{"formula": "Zn2GaPN4", "sg": "I-4", "case": "self-trapped electron", "xc": "r²SCAN", "remark": "no self-trapped carrier was found", "trapping energy [eV]": 0.00}
{"formula": "YFeSi (yttrium iron silicide)", "sg": "P4/nmm", "case": "(0 0 1) surface, terminated by Y over Si", "xc": "r²SCAN", "work function [eV]": 2.8}
{"formula": "orthorhombic lanthanum indate", "case": "(0 0 1) surface, terminated by O over 2 O and La", "xc": "r²SCAN", "empty surface states below conduction bottom [eV]": 0.95, "tensile surface stress averaged over directions [N/m]": 3.3}
{"formula": "TiTa3C4 (titanium tantalum carbide)", "sg": "Pm-3m", "xc": "r²SCAN", "states at Fermi level with spin-orbit coupling [per eV per atom]": 0.29, "cohesive energy with spin-orbit coupling [eV/atom]": 8.01}
{"formula": "Ca0.083Ni0.917Nb2O6", "sg": "Pbcn", "case": "statistically disordered mixed crystal", "xc": "r2SCAN+U", "mixing energy [meV/atom]": 5.8, "interaction parameter [eV per shared site]": 0.679, "net spin moment [μB/atom]": 0.20, "density [g/cm³]": 5.52, "volume above Vegard's law [%]": 0.2}
{"formula": "K3NbS4 (potassium niobium sulfide)", "sg": "Pnma", "case": "(0 0 1) surface, terminated by S over 2 K", "xc": "r2SCAN+rVV10", "outer atoms move out from slab middle (S) [Å]": 0.08}
{"formula": "Y-Rh-Pt compound Y2Rh3Pt", "sg": "R-3m", "case": "(10-11) surface, terminated by Y over Rh2Pt", "xc": "r²SCAN", "work function [eV]": 2.3}
{"formula": "3R-molybdenum ditelluride", "sg": "R3m", "case": "Mo–Te antisite pair, charge: 0", "xc": "r2SCAN+rVV10", "energy to exchange two nearby atoms [eV]": 6.12}
{"formula": "Sr2(CN2)Cl2", "sg": "C2/m", "case": "oxygen on the chlorine site, under the most favorable growth conditions for the defect", "xc": "r2SCAN with HSE06 band edges", "formation energy with Fermi level at valence band top (charge +1) [eV]": 2.66, "formation energy with Fermi level at valence band top (charge 0) [eV]": 3.07, "formation energy with Fermi level at valence band top (charge -1) [eV]": 4.33}
{"formula": "cubic Laves phase SrPd2", "sg": "Fd-3m", "case": "(1 1 1) surface, terminated by Pd over Sr", "xc": "r²SCAN", "work function [eV]": 2.8}
{"formula": "Sc3NiSi3 (scandium nickel silicide)", "sg": "C2/m", "case": "(0 0 1) surface, terminated by ScSi over Sc", "xc": "r²SCAN", "work function [eV]": 3.6}
{"formula": "ZrSi2O6", "sg": "C2/c", "case": "silicon self-interstitial", "xc": "DD-RSH-CAM", "transition level above valence band (+4/+2) [eV]": 4.30, "transition level below conduction band (+4/+2) [eV]": 4.88, "transition level above valence band (+2/+1) [eV]": 5.95, "transition level below conduction band (+2/+1) [eV]": 3.22, "transition level above valence band (+1/0) [eV]": 6.48, "transition level below conduction band (+1/0) [eV]": 2.70}
{"formula": "SrHfO3", "sg": "Pnma", "case": "Al on Hf's site", "xc": "r2SCAN with HSE06 band edges", "transition level above valence band (0/-1) [eV]": 1.09, "transition level below conduction band (0/-1) [eV]": 4.76}
{"formula": "Zr3ON", "sg": "R-3", "case": "(10-11) surface, terminated by Zr over O", "xc": "r²SCAN", "surface energy [J/m2]": 1.9}
{"formula": "beta-silicon nitride", "sg": "P63/m", "case": "nitrogen-site vacancy next to magnesium on the silicon site", "xc": "r²SCAN", "transition level above valence band (+1/-1) [eV]": 0.65, "transition level above valence band (-1/-2) [eV]": 3.69, "transition level above valence band (-2/-3) [eV]": 4.36}
{"formula": "SrY2RhO6 (strontium yttrium rhodium oxide)", "sg": "P21/c", "case": "(0 0 1) surface, terminated by YO over YO, from the bulk band edges", "xc": "HSE06", "electron affinity [eV]": 3.6}